With r²SCAN molecular dynamics, we obtain for one impact of a neutral 25 eV Ar atom on CH₃-saturated Si(111), one CH₃ per top Si (incident along the normal, on a line that passes 1.03 Å from H 2.3 Å above the top and 1.30 Å from H 2.3 Å above the top, slab at 0 K) (remark: one trajectory, not a mean) a greatest recoil energy of any of the slab's H atoms of 1.13 eV.